First-principles data

| formula | space group | case | theory | result |
|---|---|---|---|---|
| orthorhombic SbO(AsO₄) | P2₁2₁2₁, No. 19 | - | r²SCAN+rVV10 | electron effective mass 0.44 m_0 |
| orthorhombic CoNiSi | Pnma, No. 62 | - | DFT (r2SCAN) | D_calc 7.58 g cm⁻³; energy above the convex hull of competing phases 6 meV per atom; cohesive energy per atom 5.10 eV atom⁻¹; electronic DOS g(EF) 0.53 per eV per atom |
| CsRbPtGe | P3m1 | (10-10) surface | r²SCAN+rVV10 | surface formation energy 0.28 J m⁻² |
| hexagonal ScPtIn | P6̄2m, No. 189 | - | DFT (r2SCAN) | D_calc 10.12 g cm⁻³; energy above the convex hull of competing phases -31 meV per atom; cohesive energy per atom 5.06 eV atom⁻¹; electronic DOS g(EF) 0.75 per eV per atom |